crystal  space group  method  remark  onset of direct absorption at 1 per μm [eV]  theoretical onset above band gap [eV]  onset of direct absorption at 10 per μm [eV]  direct absorption at 589 nm [per μm]  efficiency of an ideal solar cell 0.5 μm thick by direct absorption [%]
C12H10N4O3  P-1, No. 2  r2SCAN+rVV10 shifted to the HSE06 gap  -  2.86  0.13  3.76  0.00  5.9
Y2ZnNiO6  R-3, No. 148  r2SCAN+U shifted to the HSE06 gap  -  2.95  0.39  3.07  0.00  4.3
Na4Y3MoO8  R-3m, No. 166  r2SCAN+U shifted to the HSE06 gap  -  3.70  0.41  5.26  0.00  0.6
CsRb5Cl6  C2/m  r2SCAN+rVV10 shifted to the HSE06 gap  -  6.33  0.02  7.15  0.00  0.0
Na5TaS4Br2  Amm2, No. 38  r2SCAN+rVV10 shifted to the HSE06 gap  -  3.65  0.03  4.04  0.00  0.7
Li4AlCr3O8  P2/m  r2SCAN+U shifted to the HSE06 gap  -  5.27  0.11  5.59  0.00  0.0
RbGe3NbO9  P-6c2, No. 188  r2SCAN shifted to the HSE06 gap  -  5.25  0.13  5.46  0.00  0.0
Ho3ScO6  R-3, No. 148  r2SCAN shifted to the HSE06 gap  4f levels left out  6.15  0.06  6.65  0.00  0.0
NaNpWO4(SO4)  C2, No. 5  r2SCAN shifted to the HSE06 gap  -  3.20  0.08  3.43  0.00  2.8
LiAgRhF5  C2/c, No. 15  r2SCAN shifted to the HSE06 gap  -  3.74  0.22  4.02  0.00  0.4
C12H34Cl2N2O2  P-1, No. 2  r2SCAN+rVV10 shifted to the HSE06 gap  -  7.16  0.12  7.40  0.00  0.0
C7H9ClO3  P2_1, No. 4  r2SCAN+rVV10 shifted to the HSE06 gap  -  4.42  0.03  4.82  0.00  0.0
CrCl2  P21/c  r2SCAN+U shifted to the HSE06 gap  -  3.63  0.11  3.72  0.00  0.7
ZnNiFeF6  P4_2nm, No. 102  r2SCAN+U shifted to the HSE06 gap  -  5.38  2.17  6.89  0.00  0.0
Ni(VO)2(PO4)2  P21/c  r2SCAN+U shifted to the HSE06 gap  -  3.36  0.04  4.74  0.00  1.5
Rb2Tl3InBr6  C2/m, No. 12  r2SCAN+rVV10 shifted to the HSE06 gap  -  2.97  0.03  3.74  0.00  4.8